Task: estimate the HSE06 result for the Ag₃Mg₄Sn(112̄0) surface [R3̄m] (7.1 Å thick film).
Answer: workfunction 3.9 eV

Q: What does r2SCAN give for Mg substituting for Sc in BaSc2Pt2 [I4/mmm] (1 in 10)?
A: The unit-cell edge length a is 4.509 Å, the c-axis length is 11.95 Å, the average distance from the impurity site to the 4 nearest atoms is 2.801 Å and the relative change in volume per atom is -0.457 %.

Task: estimate the r2SCAN result for a zirconium-on-hafnium substitution (18-fold site) in Hf₂Ni₁₂P₇ [P6̄] (1-in-4 replacement).
Answer: DOS within ~0.4 eV of EF 0.446 states/eV per atom

Task: estimate the r2SCAN+rVV10 result for AlB2-type B₂Mn (remark: not the ground state).
Answer: DOS within ~0.4 eV of EF 0.409 states/eV per atom, spin polarization P close to the Fermi level 36.81 % and maximum spin magnetic moment on a single atom 2.826 Bohr magnetons
Experiment gives it an ordered moment of 2.6 μB (for Mn, 77 K).

Task: estimate the HSE06 result for an aluminum-on-magnesium substitution (11-fold site) in Ag₄BaMg₆ [P6̄m2] (1-in-18 replacement).
Answer: DOS within ~0.4 eV of EF 0.465 states/eV per atom

Task: estimate the r2SCAN result for an iridium-on-platinum substitution (next to 6 Al and 3 Zr) in AlPtZr [P6̄2c] (1-in-12 replacement).
Answer: unit-cell edge length a 7.019 Å, c-axis length 7.477 Å, average distance from the impurity site to the 9 nearest atoms 2.647 Å and relative change in volume per atom -0.061 %

Q: What does r2SCAN+rVV10 give for a sheet of MnSe₄Sn [C2/m] (2-layer)?
A: The average distance from each atom to its closest neighbor is 2.546 Å, the vertical distance between the top and bottom atoms is 9.080 Å and the average interlayer distance d is 6.033 Å.

Task: estimate the PBEsol result for GeRh₆Sn₂Ti₃ [Immm].
Answer: ΔEf -0.8 eV atom⁻¹